Calculated properties

Q: What does r²SCAN give for chalcopyrite MgSiAs2 [No. 122]?
A: The max. principal κ_L (300 K, BTE, r2SCAN) is 21.37 W/mK.

Q: What does r2SCAN+rVV10 give for tetragonal ordered Mg0.75Zn0.25Te [No. 121] (temperature: 300)?
A: The max. principal κ_L (300 K, BTE, r2SCAN) is 11.16 W/mK, the directionally averaged lattice thermal conductivity κ_l at room temperature for a monoisotopic composition (Peierls–Boltzmann equation, r2SCAN) is 11.46 W/mK, the four-phonon scattering fraction for heat-carrying modes at room temperature from the Boltzmann transport equation with r2SCAN is 18.0 %, the phonon mean-free-path at a normalised accumulated thermal conductivity of 0.5 at room temperature (Peierls–Boltzmann equation, r²SCAN) is 225.5 nm, the κ_ph,a (300 K, r2SCAN BTE) is 11.16 W/mK and the b-axis lattice thermal conductivity at room temperature from the Boltzmann transport equation with r2SCAN is 11.16 W/mK.